{"compound": "Bi2Cu5B4O14", "space_group": "P-1, No. 2", "method": "DFT-r2SCAN", "effective density of valence states at 300 K [per cm³]": 6.8e+20, "distance to the next valence band of its spin [eV]": 0.05, "distance to the valence top of the other spin [eV]": 0.01}